Calculated properties

We ran GGA-PBEsol on Cl6 Ga1 Li1 Ni1 in P-31c, No. 163 (remark: not the ground state) and found that its formation energy per atom is -1.04 eV/atom.

When W3VSe8 in P3m1 is calculated with HSEsol, the highest spin magnetic moment among all atomic sites is 1.141 μ_B.

When cubic strontium titanate in Pm-3m, No. 221 (ε_biax = -1.5% in the (001) plane) is calculated with GGA-PBE, the frequency of the lowest Γ-point optical mode (negative values denote imaginary frequencies) is -173.5 cm^-1 and the ε_∞ (isotropic average) is 6.291. In the lab, unstrained SrTiO3 (Pm-3m) shows an electronic permittivity of 6.1 (refractive index squared).

We ran GGA-PBEsol on Li2TaNbO6 in R3 (-1% uniaxial strain along [0001]) and found that its m_h* (harmonic average over directions) is 2.232 m0, its strain energy E_s is 0.715 meV/atom and its uniaxial tensile stress (negative in compression) is -2.118 GPa.

When RbKTe3 in Cmc21 is calculated with GGA-PBEsol, the m_e* is 0.42 m0.

We ran PBE0@PBE on GeSiO4 in P63 and found that its computed electronic band gap is 6.88 eV.

We ran PBE+U on Al2 La1 O6 Y1 in Imm2, No. 44 and found that its computed minimum direct energy gap is 4.168 eV.

When ordered Ge0.75Si1.25C in Pm, No. 6 (ε_biax = +2.4% in the (100) plane) is calculated with r²SCAN (remark: doubtful), the strain energy E_s is 9.720 meV/atom.

When C2 Cs1 Lu1 O6 in C2/c, No. 15 (at 20 GPa) is calculated with GGA-PBE, the computed minimum direct energy gap is 4.683 eV.

We ran SevenNet-0 (machine-learned potential) on LaTiAl2O6 in P-3m1 (remark: without LO-TO splitting) and found that its highest-frequency Γ mode without LO–TO splitting is 678 cm^-1.

When rock-salt hafnium nitride is calculated with GGA-PBE (remark: doubtful: it includes the strain energy of another functional's geometry), the relative energy E_rel (reference: P63/mmc structure) is -25.11 meV/atom.

We ran GGA-PBE on D022 tantalum trialuminide (at 8 GPa) and found that its density of electronic states g(E) within roughly 0.2 eV on either side of the Fermi level is 0.146 states/eV per atom.

We ran GGA-PBEsol on Pt1 Ru1 S4 in Cmmm, No. 65 (at 6 GPa) and found that its density of electronic states g(E) within roughly 0.2 eV on either side of the Fermi level is 0.844 states/eV per atom.

When Cs2SrSnCl6 in P4/mmm is calculated with HSE06@PBE, the computed electronic band gap is 2.13 eV.

We ran GGA-PBEsol on α-cristobalite silica in P43212, No. 96 (uniaxially strained by -1% along [110]) and found that its strain energy E_s is 0.199 meV/atom and its uniaxial tensile stress (negative in compression) is -0.492 GPa.

When MnS in R-3m (+3.6% biaxial strain in the (0001) plane) is calculated with GGA-PBEsol (remark: doubtful), the m_e* is 0.83 m0.

We ran GGA-PBEsol on Co2 Ge1 Pt2 Si3 in Pm, No. 6 and found that its ρ_calc is 10.28 g/cm3, its average nearest-neighbor distance ⟨d_NN⟩ is 2.329 Å, its cell length a is 5.249 Å, its cell length b is 3.449 Å, its cell parameter along the c axis is 5.934 Å and its β angle of the conventional unit cell is 90.56 degrees.

We ran GGA-PBEsol on Al3 Au3 Hf2 in Amm2, No. 38 and found that its ρ_calc is 12.34 g/cm3, its average nearest-neighbor distance ⟨d_NN⟩ is 2.778 Å, its cell length a is 4.659 Å, its cell length b is 5.996 Å, its cell parameter along the c axis is 9.916 Å and its ⟨d_NN⟩ (Al site, 12-fold coordination) is 2.897 Å.

When Al1 Ga1 In2 O6 in R3, No. 146 (at 2 GPa) is calculated with RPBE, the m_h* (harmonic average over directions) is 1.985 m0.

When ordered W0.5Mo0.5Te2 in P-6m2, No. 187 is calculated with rev-vdW-DF2, the cell length a is 3.535 Å, the cell parameter along the c axis is 14.09 Å, the ρ_calc is 8.606 g/cm3, the average nearest-neighbor distance ⟨d_NN⟩ is 2.734 Å, the smallest first-neighbour distance of tungsten is 2.737 Å and the longest center-to-vertex distance in the W coordination polyhedron is 2.737 Å.

When barium selenide in P63/mmc, No. 194 (0.5 GPa, wurtzite starting geometry) is calculated with r²SCAN, the computed electronic band gap is 2.62 eV. Measurements on BaSe (Fm-3m) at ambient pressure find a band gap of 3.7 eV.

We ran GGA-PBEsol on double perovskite MgLa2TiO6 (sheared by +1.5% between the [010] and [100] axes) (remark: doubtful) and found that its m_h* (harmonic average over directions) is 1.148 m0.

When Ag1 Au2 Sn1 in F-43m, No. 216 is calculated with GGA-PBEsol, the density of electronic states g(E) within roughly 0.2 eV on either side of the Fermi level is 0.266 states/eV per atom and the avg. Fermi velocity v_F is 9.355 10⁵ m/s.

When ordered Sc0.875In0.125N in P2/m, No. 10 (uniaxially strained by -3.6% along [001]) is calculated with PET-OMAD-S (machine-learned potential), the V/N is 11.1 Å³ per atom.